DFT results

Within r2SCAN, BiSb₅Se₄S₂Te₃ (P1) (remark: doubtful: it includes the strain energy of another functional's geometry) is found to have a mixing energy relative to Bi₆Se₄S₂Te₃ and Sb₆Se₄S₂Te₃ in the P-1 structure of -0.044 meV per atom.